Calculated properties

Formula & Space group & Functional & Result \\
\hline
CaInUCl$_6$ & P$\bar{3}$1c, no. 163 & r2SCAN+U & electron mass (in the ab plane) 2.7 m_e; electron mass (along c) 3.6 m_e \\
LiTl$_2$AgSe$_2$ & Ibam, no. 72 & r2SCAN+rVV10 & electron mass (along a) 0.15 m_e; electron mass (along b) 0.22 m_e; electron mass (along c) 0.68 m_e \\
Nb$_2$Rh$_2$GaBi & I$\bar{4}$2d, no. 122 & r²SCAN & electron mass (in the ab plane) 0.25 m_e; electron mass (along c) 0.61 m_e \\
BiCmI$_6$ & C2, no. 5 & r2SCAN+rVV10 & electron mass (at 4° from a) 18 m_e; electron mass (along b) 21 m_e \\